formula, symmetry, functional, result
MoNCl3, P-1, r2SCAN+rVV10, exfoliation energy per unit area 10.5 meV/Å^2; energy cost per atom of exfoliating a layer 38 meV per atom; monolayer IP 8.03 eV; single-layer electron affinity 6.04 eV; overall nucleus-to-nucleus thickness of the 2D sheet 5.97 Å
Nb2PTe2, R-3m, r2SCAN+rVV10, exfoliation energy per unit area 21.9 meV/Å^2; energy cost per atom of exfoliating a layer 51 meV per atom; exfoliation energy E_exf referenced to a more stable stacking sequence 24.8 meV/Å^2; single-layer electronic density of states at the Fermi energy 0.40 per eV per atom; work function of the layer 4.64 eV
NaV3Br8, R-3m, r2SCAN+U+rVV10, exfoliation energy per unit area 12.7 meV/Å^2; energy cost per atom of exfoliating a layer 55 meV per atom; work function of the layer 6.02 eV; net magnetic moment of the monolayer 8 μB per formula unit
C5H7N2O3PZn, P2_1/c, r2SCAN+rVV10, exfoliation energy per unit area 16.5 meV/Å^2; energy cost per atom of exfoliating a layer 15 meV per atom; monolayer IP 5.00 eV; single-layer electron affinity 1.59 eV; overall nucleus-to-nucleus thickness of the 2D sheet 11.27 Å
InSbS3, C2/m, r2SCAN+rVV10, exfoliation energy per unit area 16.5 meV/Å^2; energy cost per atom of exfoliating a layer 42 meV per atom; exfoliation energy E_exf referenced to a more stable stacking sequence 16.7 meV/Å^2
InCl, Cmcm, r2SCAN+rVV10, exfoliation energy per unit area 20.6 meV/Å^2; energy cost per atom of exfoliating a layer 95 meV per atom; monolayer IP 5.63 eV; single-layer electron affinity 2.40 eV; overall nucleus-to-nucleus thickness of the 2D sheet 3.57 Å
BiAlS2, P3m1, r2SCAN+rVV10, exfoliation energy per unit area 66.1 meV/Å^2; energy cost per atom of exfoliating a layer 175 meV per atom; exfoliation energy E_exf referenced to a more stable stacking sequence 73.0 meV/Å^2; single-layer electronic density of states at the Fermi energy 0.12 per eV per atom; electrostatic potential step across the monolayer 3.62 eV
ordered Ba0.25Ca0.75I2, R-3m, r2SCAN+rVV10, exfoliation energy per unit area 9.5 meV/Å^2; energy cost per atom of exfoliating a layer 59 meV per atom; monolayer IP 7.07 eV; single-layer electron affinity 2.79 eV
NiP2S6, C2, r2SCAN+rVV10, exfoliation energy per unit area 17.7 meV/Å^2; energy cost per atom of exfoliating a layer 56 meV per atom; monolayer IP 6.34 eV; single-layer electron affinity 5.76 eV
Ca2CuAl, R3m, r2SCAN+rVV10, exfoliation energy per unit area 42.7 meV/Å^2; energy cost per atom of exfoliating a layer 170 meV per atom; single-layer electronic density of states at the Fermi energy 0.55 per eV per atom; work function of the layer 2.76 eV; overall nucleus-to-nucleus thickness of the 2D sheet 3.64 Å
AgP10, P-1, r2SCAN+rVV10, exfoliation energy per unit area 18.3 meV/Å^2; energy cost per atom of exfoliating a layer 41 meV per atom; monolayer IP 5.27 eV; single-layer electron affinity 3.86 eV; overall nucleus-to-nucleus thickness of the 2D sheet 7.98 Å
YbBiCl6, C2, r2SCAN+rVV10, exfoliation energy per unit area 9.9 meV/Å^2; energy cost per atom of exfoliating a layer 50 meV per atom; monolayer IP 7.99 eV
Fe(CO3)2, P-3, r2SCAN+U+rVV10, exfoliation energy per unit area 20.3 meV/Å^2; energy cost per atom of exfoliating a layer 42 meV per atom; single-layer electronic density of states at the Fermi energy 0.20 per eV per atom; energy overlap between the valence and conduction bands of a single layer 0.52 eV
C7H3CdNO4, P21/c, r2SCAN+rVV10, exfoliation energy per unit area 14.3 meV/Å^2; energy cost per atom of exfoliating a layer 15 meV per atom; monolayer IP 5.37 eV; single-layer electron affinity 1.82 eV
AlTe, C2/m, r2SCAN+rVV10, exfoliation energy per unit area 13.3 meV/Å^2; energy cost per atom of exfoliating a layer 54 meV per atom; monolayer IP 5.22 eV
ZnSeO3, C2/m, r2SCAN+rVV10, exfoliation energy per unit area 14.3 meV/Å^2; energy cost per atom of exfoliating a layer 31 meV per atom; exfoliation energy E_exf referenced to a more stable stacking sequence 17.6 meV/Å^2; monolayer IP 5.80 eV
Rh2S2IBr, Cm, r2SCAN+rVV10, exfoliation energy per unit area 17.9 meV/Å^2; energy cost per atom of exfoliating a layer 68 meV per atom; electrostatic potential step across the monolayer 0.51 eV; overall nucleus-to-nucleus thickness of the 2D sheet 3.13 Å
ZrSe5, Cmcm, r2SCAN+rVV10, exfoliation energy per unit area 16.8 meV/Å^2; energy cost per atom of exfoliating a layer 64 meV per atom; work function of the layer 5.16 eV; overall nucleus-to-nucleus thickness of the 2D sheet 5.26 Å; stacking period per layer in the parent crystal 6.90 Å
Mn3PdO8, R-3m, r2SCAN+U+rVV10, exfoliation energy per unit area 22.4 meV/Å^2; energy cost per atom of exfoliating a layer 55 meV per atom; monolayer IP 8.55 eV; single-layer electron affinity 6.37 eV
YInI4, C2/m, r2SCAN+rVV10, exfoliation energy per unit area 10.8 meV/Å^2; energy cost per atom of exfoliating a layer 67 meV per atom; monolayer IP 5.44 eV
Ni3Ge2O5(OH)4, P31m, r2SCAN+U+rVV10, exfoliation energy per unit area 42.2 meV/Å^2; energy cost per atom of exfoliating a layer 59 meV per atom; exfoliation energy of the unrelaxed monolayer 51.8 meV/Å^2; electrostatic potential step across the monolayer 3.77 eV; net magnetic moment of the monolayer 6 μB per formula unit
Bi2MgTe4, R-3m, r2SCAN+rVV10, exfoliation energy per unit area 17.4 meV/Å^2; energy cost per atom of exfoliating a layer 40 meV per atom; exfoliation energy E_exf referenced to a more stable stacking sequence 18.9 meV/Å^2
BiBrCl2, Cm, r2SCAN+rVV10, exfoliation energy per unit area 9.8 meV/Å^2; energy cost per atom of exfoliating a layer 52 meV per atom; exfoliation energy E_exf referenced to a more stable stacking sequence 10.0 meV/Å^2
AlPoCl, Pnnm, r2SCAN+rVV10, exfoliation energy per unit area 14.5 meV/Å^2; energy cost per atom of exfoliating a layer 61 meV per atom; monolayer IP 6.32 eV
Ba2PdCu, R3m, r2SCAN+rVV10, exfoliation energy per unit area 35.6 meV/Å^2; energy cost per atom of exfoliating a layer 155 meV per atom; single-layer electronic density of states at the Fermi energy 0.70 per eV per atom; work function of the layer 2.67 eV; net magnetic moment of the monolayer 0.73 μB per formula unit
Gd2SiI2, P-3m1, r2SCAN+rVV10, exfoliation energy per unit area 13.7 meV/Å^2; energy cost per atom of exfoliating a layer 43 meV per atom; exfoliation energy E_exf referenced to a more stable stacking sequence 14.1 meV/Å^2; monolayer IP 4.86 eV
Ca2SeBr2, P-3m1, r2SCAN+rVV10, exfoliation energy per unit area 11.2 meV/Å^2; energy cost per atom of exfoliating a layer 34 meV per atom; monolayer IP 7.02 eV; single-layer electron affinity 3.29 eV
CuTaS3, P21/m, r2SCAN+rVV10, exfoliation energy per unit area 18.4 meV/Å^2; energy cost per atom of exfoliating a layer 38 meV per atom; exfoliation energy E_exf referenced to a more stable stacking sequence 20.1 meV/Å^2
Zr3SbS8, R-3m, r2SCAN+rVV10, exfoliation energy per unit area 16.0 meV/Å^2; energy cost per atom of exfoliating a layer 63 meV per atom; exfoliation energy E_exf referenced to a more stable stacking sequence 17.0 meV/Å^2; single-layer electronic density of states at the Fermi energy 0.14 per eV per atom; work function of the layer 6.09 eV
C16H22N2O20P4Zn3, P-1, r2SCAN+rVV10, exfoliation energy per unit area 23.5 meV/Å^2; energy cost per atom of exfoliating a layer 32 meV per atom; monolayer IP 5.93 eV; single-layer electron affinity 2.83 eV
Mn3F8, Cc, r2SCAN+U+rVV10, exfoliation energy per unit area 13.9 meV/Å^2; energy cost per atom of exfoliating a layer 45 meV per atom; monolayer IP 7.53 eV; single-layer electron affinity 6.22 eV
YOAt, P4/nmm, r2SCAN+rVV10, exfoliation energy per unit area 17.0 meV/Å^2; energy cost per atom of exfoliating a layer 45 meV per atom; monolayer IP 5.81 eV